DFT results

Sr2N (R-3m) | LDA | density of states within about 0.2 eV of the Fermi energy: 0.281 states/eV per atom | average Fermi velocity: 5.277 10⁵ m/s